Simulation summary

| Compound | Case | Theory | Remark | Integral adsorption energy per O atom relative to gaseous H2O − H2, negative if exothermic [eV] |
|---|---|---|---|---|
| layer of atomic O on the Si-terminated hexagonal MoSi2(10-11) surface | 9.8 oxygen atoms per square nanometer | RPBE on rescaled rev-vdW-DF2 geometries | the same calculation in rev-vdW-DF2 missed its lab check on pure metals; the layer reconstructs the surface, and other reconstructions may be lower | -0.98 |
| layer of atomic O on the Ru(10-11) surface | 10.6 oxygen atoms per square nanometer | rev-vdW-DF2 | this method missed its lab check on pure metals | -0.22 |
| stepped Rh(211) carrying a layer of O atoms | 5.6 oxygen atoms per square nanometer | BEEF-vdW on rescaled rev-vdW-DF2 geometries | the same calculation in rev-vdW-DF2 missed its lab check on pure metals | 0.47 |
| Al/Co-terminated CoAl(110) surface covered by a layer of O atoms | 4.4 oxygen atoms per square nanometer | rev-vdW-DF2 | this method missed its lab check on pure metals | -1.06 |